Computed values

Task: estimate the HSE06 result for Fe(SO4)F (C2/c).
Answer: optical permittivity ε_opt 3.14, refractive index n 1.77, Δn 0.096, reflectance R (hν < Eg) 0.078 and αel 8.25 Å³ per formula unit

Task: estimate the r2SCAN+rVV10 result for CrSb2S6 (C2/m, No. 12) (absolute temperature 600 K).
Answer: wavenumber below which vibrational modes carry 50% of the heat current 46 cm-1 and wavenumber below which vibrational modes carry 90% of the heat current 119 cm-1

Q: What does r2SCAN+U give for MnLaSrO4 (Cmcm, No. 63) (remark: has imaginary modes; without LO-TO splitting)?
A: The highest Γ-point phonon frequency is 654 cm-1.

Q: What does r2SCAN give for MnP-type PdSi (Pnma)?
A: The superconducting Tc (mu* = 0.10) is 0.40 K and the superconducting Tc (mu* = 0.16) is 0.00 K.

Q: What does r2SCAN + spin-orbit coupling give for hole-type charge carriers in In2TeSe4 (I4/m, No. 87)?
A: The Seebeck coefficient α for a doping density of 1e+18/cm³ at 900 K is 820 μV/K, the Seebeck coefficient α for a doping density of 1e+19/cm³ at 900 K is 624 μV/K, the Seebeck coefficient α for a doping density of 1e+20/cm³ at 900 K is 425 μV/K and the Seebeck coefficient α for a doping density of 1e+21/cm³ at 900 K is 225 μV/K.

Task: estimate the r2SCAN+rVV10 result for HgAg2GeTe2S2 (C2, No. 5).
Answer: average on-site force constant of Ag 50 N/m, average on-site force constant of Hg 58 N/m, average on-site force constant of Ge 193 N/m, average on-site force constant of Te 110 N/m and average on-site force constant of S 124 N/m

Q: What does r2SCAN give for strontium pyrotantalate (Fd-3m, No. 227)?
A: The static dielectric constant ε0 is 94.5.

Task: estimate the r2SCAN + spin-orbit coupling result for hole-type charge carriers in Cu2CaO4 (I4_1/a, No. 88) (remark: The undoped crystal's own electrons and holes change the coefficient by 10 μV/K or more up to 10¹⁸ per cm³ at 600 K and up to 10¹⁹ at 900 K, and the second set's often at heavier doping and lower temperature too. Those values, of which some even have their sign reversed, hang on the gap, and on giving electrons and holes the same relaxation time. r2SCAN usually makes a gap too narrow; The holes are so heavy that they may hop rather than move in bands, which the calculation assumes).
Answer: Seebeck coefficient α for a doping density of 1e+18/cm³ at 300 K 804 μV/K, Seebeck coefficient α for a doping density of 1e+19/cm³ at 300 K 606 μV/K, Seebeck coefficient α for a doping density of 1e+20/cm³ at 300 K 407 μV/K and Seebeck coefficient α for a doping density of 1e+21/cm³ at 300 K 207 μV/K

Task: estimate the r2SCAN result for double perovskite strontium magnesium molybdate (I4/m, No. 87) (absolute temperature 300 K).
Answer: median mean free path of heat-carrying phonons 2.1 nm, median velocity of the phonons responsible for heat conduction 2.7 km s⁻¹ and median lifetime of heat-carrying phonons 0.92 ps

Task: estimate the HSE06 + spin-orbit coupling result for hole-type charge carriers in PbB2O3F2 (P31m, No. 157).
Answer: highest power factor normalised by the relaxation time at 300 K 21 ×10¹⁰ W/(m K² s), highest power factor normalised by the relaxation time at 600 K 47 ×10¹⁰ W/(m K² s) and highest power factor normalised by the relaxation time at 900 K 57 ×10¹⁰ W/(m K² s)

Task: estimate the r2SCAN+U result for potassium manganate(VI) (Pnma, No. 62) (remark: without LO-TO splitting).
Answer: highest Γ-point phonon frequency 950 cm-1

Task: estimate the r2SCAN + spin-orbit coupling result for electrons in CoAsS (Pmn21) (remark: The undoped crystal's own electrons and holes change the coefficient by 10 μV/K or more up to 10¹⁹ per cm³ at 300 K, up to 10²⁰ at 600 K and up to 10²⁰ at 900 K, and the second set's often at heavier doping and lower temperature too. Those values, of which some even have their sign reversed, hang on the gap, and on giving electrons and holes the same relaxation time. r2SCAN usually makes a gap too narrow. HSE06 gives these bands a gap of 0.78 eV).
Answer: Seebeck coefficient α for a doping density of 1e+18/cm³ at 300 K 46 μV/K, Seebeck coefficient α for a doping density of 1e+19/cm³ at 300 K -143 μV/K, Seebeck coefficient α for a doping density of 1e+20/cm³ at 300 K -158 μV/K and Seebeck coefficient α for a doping density of 1e+21/cm³ at 300 K -51 μV/K

Task: estimate the r2SCAN result for Ag2YF6 (C2/m, No. 12) (remark: has imaginary modes).
Answer: most negative phonon frequency -31 cm-1 and high-frequency edge of the phonon DOS 446 cm-1

Q: What does r2SCAN give for lithium orthotantalate (P2/c, No. 13) (absolute temperature 300 K)?
A: The phonon thermal conductivity (κph) is 2.8 W/mK, the lattice thermal conductivity κ_pure of isotopically pure material is 2.8 W/mK, the phonon thermal conductivity for a grain size of 100 nm is 2.1 W/mK, the lattice component of thermal diffusivity is 0.85 mm²/s, the ρc_v is 3.35 MJ/(m³ K) and the heat-capacity-weighted anharmonic linewidth (% of frequency) is 4.6.

Q: What does r2SCAN+rVV10 give for Cr3GaZn2Te8 (R-3m, No. 166) (absolute temperature 300 K)?
A: The wavenumber below which vibrational modes carry 50% of the heat current is 31 cm-1 and the wavenumber below which vibrational modes carry 90% of the heat current is 78 cm-1.

Task: estimate the r2SCAN+U result for MnCa4O5 (I4/m, No. 87).
Answer: vibrational Helmholtz free energy at 50 K 53 meV per atom, vibrational Helmholtz free energy at 100 K 52 meV per atom, vibrational Helmholtz free energy at 200 K 43 meV per atom, vibrational Helmholtz free energy at 298 K 25 meV per atom, vibrational Helmholtz free energy at 600 K -68 meV per atom and vibrational Helmholtz free energy at 1000 K -250 meV per atom